First-principles data

Compound, Space group, System, Method, Remark, Result
ordered InP₀.₅Sb₀.₅, P3m1, "germanium on the phosphorus site (Ge_P), 1/9 substitution", HSE06, -, substitutional energy 0.98 eV
GaAuAg₂F₆, C2/m, "(0 1 0) face, film thickness 17.1 Å", r²SCAN+D3(BJ)-ATM, -, computed band gap E_g 1.92 eV
NiIrScY, F4̄3m, "(1 1 0) face, film thickness 9.2 Å", PBEsol, -, density of states within about 0.2 eV of the Fermi energy 0.605 states/eV per atom
ordered Ga₀.₈Al₀.₂As₀.₂Sb₀.₈, Cm, -, HSE06, -, ΔH_f -0.29 eV per atom
PtTi, P4/mmm, -, HSE06, -, computed band gap E_g 0.00 eV
Mg₆S₅Se, C222, -, optB88-vdW, -, computed band gap E_g 3.23 eV
GaIr₂Ca₂, Immm, "(1 0 0) face, film thickness 6.0 Å", r2SCAN, -, electron work function 3.71 eV
orthorhombic SnCd₂O₄, -, "hydrogen on the oxygen site (H_O) (4-fold site), 1/16 substitution", HSE06, -, substitutional energy 4.25 eV
Al₆N₃P₂As, Pm, "neutral nitrogen on the phosphorus site (N_P) (site 1 of 2), relative to the pure elements, supercell of 24 atoms", r2SCAN, -, ΔE_f -0.77 eV
Ba6PtS5, C2/m, "(010) surface, 13.4 Å film", r2SCAN, -, electron affinity (EA) 1.86 eV
Zn₂Ta₃N, P4₁32, "(0 0 1) face, film thickness 5.2 Å", r²SCAN+rVV10, -, VBM depth below vacuum 3.97 eV
ScLuO₃, P6₃/mmc, "(112̄0) face, film thickness 5.3 Å", HSE06, -, VBM depth below vacuum 5.46 eV
AlPd₂Pt, Fmmm, "neutral aluminum on the palladium site (Al_Pd) (12-fold site), relative to the pure elements, supercell of 32 atoms", r²SCAN+rVV10, -, ΔE_f -1.30 eV
SnTi₂Ca₂O₈, C2/m, "(1 0 0) face, film thickness 10.4 Å", HSE06, -, computed E_g^dir 4.190 eV
AuCuAg₆La₈, I4/mmm, -, r2SCAN, -, density of states within about 0.4 eV of the Fermi energy 0.938 states/eV per atom; mixing enthalpy with respect to P4/mmm La₄Ag₃Cu and P4/mmm La₄Ag₃Au 0.631 meV per atom
Fe4Al3, I4/mmm, "(101) surface, 8.7 Å film", r2SCAN, -, mean nearest-neighbour (NN) spacing 2.471 Å; film thickness (nucleus to nucleus) 8.310 Å; smallest interatomic separation 2.372 Å
TcCa₂LiH₆, Fm3̄m, "iron on the technetium site (Fe_Tc), 1/4 substitution", TPSSh, -, computed widest DOS gap near the Fermi level E_F 1.672 eV; computed HOMO-LUMO energy gap ΔE_HL 0.000 eV; net μ_spin per cell 1 μ_B; largest atomic spin magnetic moment 0.852 μ_B
body-centered cubic Na, -, "titanium on a lattice site (Ti_Na), 1/32 substitution", PBEsol, -, "cell parameter a 4.132 Å; ⟨d_NN⟩ (dopant site, 8-fold coordination) 3.434 Å; ΔV/V (per-atom volumes) -2.854 %"
SnSrO₃, Cmcm, "(1 1 0) face, film thickness 9.2 Å", r2SCAN, -, surface energy γ 1.24 J m-2
Rb2NaNiF6, Fm-3m, -, r²SCAN+rVV10, "doubtful: the run may have ended in a false, metastable or unconverged electronic or spin state", magnetization M 0.30 μB/atom
ZnHg₂STe₂, P3m1, -, PBEsol, -, computed HOMO-LUMO energy gap ΔE_HL 0.000 eV
Sc₂AsTe, P6₃/mmc, "(112̄0) face, film thickness 9.8 Å", LDA, -, density of states within about 0.4 eV of the Fermi energy 0.534 states/eV per atom
InCu₄Sc, F4̄3m, "nickel on the copper site (Ni_Cu), 1/16 substitution", r²SCAN+rVV10, -, density of states within about 0.4 eV of the Fermi energy 0.364 states/eV per atom
Ti2NbPt3, Imma, "(001) surface, 17.7 Å film", PBEsol, -, computed band gap E_g 0.00 eV
Rh₄FeSi₂, R3̄m, "(0001) face, film thickness 6.6 Å", PBEsol, -, magnetization M 0.61 μB/atom
Zn₂CoSc₃, P4/mmm, "(1 1 0) face, film thickness 6.8 Å", PBEsol, -, magnetization M 0.00 μB/atom
Co₂Se₃, -, "(0001) slab, roughly 10 angstroms thick", r2SCAN, doubtful: the cell's symmetry or starting geometry may have kept it from a lower structure, computed band gap E_g 0.00 eV
Co₃RhMn₄, I4/mmm, "(1 0 0) face, film thickness 6.1 Å", BEEF-vdW, doubtful: it includes the strain energy of another functional's geometry, surface energy γ 2.33 J m-2
ordered Hf₀.₅Zr₀.₅WC₂, C2/m, -, r²SCAN+SOC, doubtful: it includes the strain energy of another functional's geometry, ΔH_f -0.53 eV per atom
Ti2NbC, C2/m, "(110) surface, 10.3 Å film", r2SCAN, -, electron work function 3.28 eV
Sn₈NiCo₃Pd₂, P1, -, r2SCAN, -, V/N 18.6 Å^3/atom
ordered V₂NbMo₀.₅W₀.₅Te₈, Amm2, -, HSE06, doubtful: it includes the strain energy of another functional's geometry, mixing enthalpy with respect to Pmm2 V₂NbMoTe₈ and Pmm2 V₂NbWTe₈ 3.862 meV per atom